We ran PET-OMAD-S (machine-learned potential) on Ge2Si in C2/m and found that its energy of formation is 0.01 eV per atom. When monoclinic Ta3NbAs4P4 in Cm is calculated with PET-MAD-S 1.6 (machine-learned potential), the energy of formation is -0.63 eV per atom. We ran PET-OMat-S (machine-learned potential) on orthorhombic LiIr3 in Imm2 and found that its energy of formation is -0.19 eV per atom. We ran PET-OMat-S (machine-learned potential) on rhombohedral Ag4Bi4Se7S in R3m and found that its energy of formation is -0.25 eV per atom. When hexagonal Fe2SnSi in P-6m2 is calculated with PET-OMat-S (machine-learned potential), the energy of formation is -0.06 eV per atom. When monoclinic TiGeN2O in Cc is calculated with GGA-PBEsol, the energy of formation is -1.19 eV per atom. We ran GGA-PBEsol on ZrSn2PtSe8 in P2/m (remark: doubtful: it includes the strain energy of another functional's geometry) and found that its energy of formation is -0.56 eV per atom. When orthorhombic HfW2GeO8 in Immm is calculated with vdW-DF-cx, the energy of formation is -2.36 eV per atom. We ran r²SCAN on orthorhombic ZrTiGe2 in Amm2 (remark: doubtful: it includes the strain energy of another functional's geometry) and found that its energy of formation is -0.55 eV per atom. We ran RPBE+D3 on a two-dimensional crystal of monoclinic Bi2Sb2Se3Te3 in Cm (1-layer slab) (remark: doubtful: it includes the strain energy of another functional's geometry) and found that its energy of formation is -0.18 eV per atom. When a two-dimensional crystal of rhombohedral SnSb2Se2Te2 in R3m (1-layer slab) is calculated with vdW-DF-cx, the energy of formation is -0.20 eV per atom. We ran GGA-PBE on monoclinic Ni3Sn2Sb2 in C2/m (remark: doubtful: it includes the strain energy of another functional's geometry) and found that its energy of formation is -0.16 eV per atom. When Sb3Se8 in R-3 is calculated with PET-OMAD-S (machine-learned potential), the energy of formation is -0.06 eV per atom. We ran GGA-PBE on tetragonal LaC2 in I4/mmm and found that its energy of formation is -0.25 eV per atom. Measurements on it find a formation enthalpy of -17 kcal/mol, or -0.246 eV/atom (298 K). We ran GGA-PBE on monoclinic Hf2TiSi3C6 in Cm and found that its energy of formation is -0.08 eV per atom. We ran optB86b-vdW on Hf2TaNbC4 in C2/m (remark: doubtful: it includes the strain energy of another functional's geometry) and found that its energy of formation is -0.89 eV per atom.